Calculated properties

When GeSb2S4 (R3m) is calculated with rVV10, the lowest zone-centre optic mode frequency (negative when imaginary) is 40.50 cm-1.
When Hf3Si3N8 (P-6) is calculated with GGA-PBEsol, the lowest zone-centre optic mode frequency (negative when imaginary) is -107.1 cm-1, the direction-averaged optical dielectric constant is 5.578, the polarization-averaged long-wavelength refractive index is 2.362 and the birefringence (n_e − n_o) is 0.068.
When Sn2Cs2Cl3Br3 (Cm) is calculated with LDA, the lowest zone-centre optic mode frequency (negative when imaginary) is 14.49 cm-1.
When AlCu3Pt (R3m) is calculated with PET-OMat-S (machine-learned potential), the lowest zone-centre optic mode frequency (negative when imaginary) is 59.81 cm-1.
We ran GFN1-xTB (tight binding) on a two-dimensional structure of WS2 (both in-plane lattice constants changed by +1%) and found that its lowest zone-centre optic mode frequency (negative when imaginary) is 304.7 cm-1.
When layered CoLiO2 (R-3m) is calculated with SevenNet-0 (machine-learned potential), the lowest zone-centre optic mode frequency (negative when imaginary) is 187.9 cm-1.
We ran GGA-PBE on Ta2NbO6 (P-3m1) and found that its lowest zone-centre optic mode frequency (negative when imaginary) is -212.4 cm-1.
We ran SevenNet-l3i5 (machine-learned potential) on Hf2Zr3S10 (C2/m) and found that its lowest zone-centre optic mode frequency (negative when imaginary) is 47.94 cm-1.
When BN (P-6m2) (+1% uniaxial strain along [11-20], other dimensions held) is calculated with rev-vdW-DF2, the lowest zone-centre optic mode frequency (negative when imaginary) is 49.80 cm-1.
When MoN (P-6m2) (on the lattice of NbN) is calculated with AM05, the lowest zone-centre optic mode frequency (negative when imaginary) is 406.7 cm-1.
When InB2N3 (Cmc21) ((100) plane strained biaxially by +1.5%) is calculated with GGA-PBEsol, the lowest zone-centre optic mode frequency (negative when imaginary) is 87.16 cm-1.
When InAl3As4 (P-43m) (+0.5% uniaxial deformation along [110]) is calculated with GGA-PBE, the lowest zone-centre optic mode frequency (negative when imaginary) is 68.80 cm-1.
When Sc2CdO4 (R3m) is calculated with MACE-MPA-0 (machine-learned potential), the lowest zone-centre optic mode frequency (negative when imaginary) is 51.92 cm-1.
When a two-dimensional structure of ZrHfSe4 (uniaxial strain ε_xx = +3%, x ∥ shortest lattice vector) is calculated with LDA, the lowest zone-centre optic mode frequency (negative when imaginary) is 50.90 cm-1.
When AlInO3 (P63/mmc) (at the lattice parameters of InGaO3) is calculated with GGA-PBE, the lowest zone-centre optic mode frequency (negative when imaginary) is 85.51 cm-1, the direction-averaged optical dielectric constant is 4.191 and the polarization-averaged long-wavelength refractive index is 2.047.
When ZrSiC2 (P63mc) is calculated with GGA-PBE, the lowest zone-centre optic mode frequency (negative when imaginary) is 20.41 cm-1.
When Fe2Pt3AuNi2 (Pmm2) is calculated with SevenNet-0 (machine-learned potential), the lowest zone-centre optic mode frequency (negative when imaginary) is 44.00 cm-1.
When a sheet of Hf2TiS3Se3 (+3% biaxial strain in its plane) is calculated with PET-OMat-S+D3(BJ) (machine-learned potential), the lowest zone-centre optic mode frequency (negative when imaginary) is 51.25 cm-1.
When Nb2VHfN4 (Pmm2) is calculated with MACE-MPA-0 (machine-learned potential), the lowest zone-centre optic mode frequency (negative when imaginary) is 99.81 cm-1.
We ran SevenNet-l3i5 (machine-learned potential) on MoZrO5 (I4mm) and found that its lowest zone-centre optic mode frequency (negative when imaginary) is -161.8 cm-1.
When antifluorite Mg2Si is calculated with GGA-PBE, the lowest zone-centre optic mode frequency (negative when imaginary) is 256.3 cm-1.
We ran GGA-PBEsol on AlGa3P4 (Amm2) and found that its lowest zone-centre optic mode frequency (negative when imaginary) is 73.96 cm-1, its direction-averaged optical dielectric constant is 10.04 and its polarization-averaged long-wavelength refractive index is 3.169.
When Nb2C (P-3m1) ((0001) in-plane biaxial strain of +2.4%, no out-of-plane cell relaxation) is calculated with GGA-PBE, the lowest zone-centre optic mode frequency (negative when imaginary) is 138.0 cm-1.
We ran SevenNet-l3i5 (machine-learned potential) on ZrSnSi2O8 (I-4m2) and found that its lowest zone-centre optic mode frequency (negative when imaginary) is 137.5 cm-1.